r2SCAN+rVV10 shifted to the HSE06 gap gives C7H10N2O [Pca21] a refractive index na at 589 nm of 1.73, a b-axis refractive index at 589 nm of 1.95 and a n (E ∥ c, λ = 589 nm) of 1.69.
r2SCAN shifted to the HSE06 gap + spin-orbit coupling predicts that Li2SrPbBr6 [R3] has an ordinary refractive index at 589 nm of 2.05 and a n (E ∥ c, λ = 589 nm) of 2.00.
r2SCAN+rVV10 shifted to the HSE06 gap predicts that In2DyNaCl6 [R3, No. 146] has an ordinary refractive index at 589 nm of 1.97 and a n (E ∥ c, λ = 589 nm) of 1.96.
r2SCAN shifted to the HSE06 gap gives SnGe2O4 [P42/mbc] an ordinary refractive index at 589 nm of 2.17 and a n (E ∥ c, λ = 589 nm) of 2.23.
r2SCAN+rVV10 shifted to the HSE06 gap predicts that EuFr2Br4 [I4/mmm, No. 139] has an ordinary refractive index at 589 nm of 1.70 and a n (E ∥ c, λ = 589 nm) of 1.69.
r2SCAN shifted to the HSE06 gap gives In4Ra3O9 [R-3m, No. 166] an ordinary refractive index at 589 nm of 2.09 and a n (E ∥ c, λ = 589 nm) of 2.16.
r2SCAN+rVV10 shifted to the HSE06 gap predicts that C14H12N2O6Zn [C2/c, No. 15] has a n (λ = 589 nm, E at 40° to c) of 1.89, a refractive index at 589 nm in a direction 39° from the a axis of 2.05 and a b-axis refractive index at 589 nm of 2.06.
r2SCAN+rVV10 shifted to the HSE06 gap predicts that BiSb7Te12 [C2/m, No. 12] has a b-axis refractive index at 589 nm of 5.19, a refractive index na at 589 nm of 5.20 and a refractive index along c* at a wavelength of 589 nm of 7.31.
r2SCAN shifted to the HSE06 gap predicts that PuMgPb2O8 [Cmmm, No. 65] has a refractive index na at 589 nm of 2.22, a b-axis refractive index at 589 nm of 2.20 and a n (E ∥ c, λ = 589 nm) of 2.43.
r2SCAN shifted to the HSE06 gap predicts that CdRhF6 [R-3] has an ordinary refractive index at 589 nm of 1.81 and a n (E ∥ c, λ = 589 nm) of 1.96.
r2SCAN shifted to the HSE06 gap gives RhGaF6 [R-3, No. 148] an ordinary refractive index at 589 nm of 1.67 and a n (E ∥ c, λ = 589 nm) of 1.69.
r2SCAN+rVV10 shifted to the HSE06 gap predicts that Cs3NaPt2(CN)8·3H2O [C2/c, No. 15] has a b-axis refractive index at 589 nm of 1.78, a refractive index at 589 nm for light polarized nearly perpendicular to the ab plane of 1.82 and a refractive index at 589 nm in a direction 9° from the a axis of 1.85.
r2SCAN shifted to the HSE06 gap gives NiIrSe6 [P-1] a n (λ = 589 nm, E at 36° to c) of 3.16, a refractive index at 589 nm in a direction 17° from the a axis of 4.31 and a refractive index at 589 nm for light polarized at 19° to b of 4.41.
r2SCAN shifted to the HSE06 gap gives GdCuS2 [P21/c] a refractive index na at 589 nm of 3.05, a b-axis refractive index at 589 nm of 3.21 and a refractive index along c* at a wavelength of 589 nm of 3.24.
r2SCAN+rVV10 shifted to the HSE06 gap predicts that Bi2CeCs3S6 [C2/m, No. 12] has a refractive index along c* at a wavelength of 589 nm of 2.27, a b-axis refractive index at 589 nm of 2.41 and a refractive index na at 589 nm of 2.41.
r2SCAN shifted to the HSE06 gap gives ordered Cs0.5Rb1.5HgPb [Pm, No. 6] a b-axis refractive index at 589 nm of 2.75, a n (λ = 589 nm, E at 54° to c) of 3.07 and a refractive index at 589 nm in a direction 36° from the a axis of 2.02.
r2SCAN+rVV10 shifted to the HSE06 gap predicts that YLi2KCl6 [R3, No. 146] has an ordinary refractive index at 589 nm of 1.72 and a n (E ∥ c, λ = 589 nm) of 1.71.
r2SCAN shifted to the HSE06 gap gives Al2Se3 [Pnma, No. 62] a refractive index na at 589 nm of 2.55, a b-axis refractive index at 589 nm of 2.56 and a n (E ∥ c, λ = 589 nm) of 2.55.
r2SCAN shifted to the HSE06 gap gives Nd4Si2O7Se3 [I41/amd] an ordinary refractive index at 589 nm of 2.38 and a n (E ∥ c, λ = 589 nm) of 2.37.
r2SCAN shifted to the HSE06 gap + spin-orbit coupling gives Na3IrH6 [Pnma] a refractive index na at 589 nm of 1.84, a b-axis refractive index at 589 nm of 1.84 and a n (E ∥ c, λ = 589 nm) of 1.82.
r2SCAN+rVV10 shifted to the HSE06 gap gives Cs3NbBr7 [Cm] a refractive index at 589 nm in a direction 30° from the a axis of 1.85, a b-axis refractive index at 589 nm of 1.86 and a n (λ = 589 nm, E at 50° to c) of 1.92.
r2SCAN+U shifted to the HSE06 gap predicts that orthorhombic MnLiO2 has a refractive index na at 589 nm of 2.28, a b-axis refractive index at 589 nm of 1.94 and a n (E ∥ c, λ = 589 nm) of 2.10.
r2SCAN+rVV10 shifted to the HSE06 gap gives GdRbP2S6 [P-1, No. 2] a refractive index at 589 nm for light polarized at 48° to b of 2.22, a refractive index at 589 nm in a direction 32° from the a axis of 2.32 and a n (λ = 589 nm, E at 38° to c) of 2.44.
r2SCAN shifted to the HSE06 gap predicts that TiNpSr2O6 [C2/m, No. 12] has a refractive index at 589 nm in a direction 7° from the a axis of 2.24, a b-axis refractive index at 589 nm of 2.27 and a refractive index at 589 nm for light polarized nearly perpendicular to the ab plane of 2.28.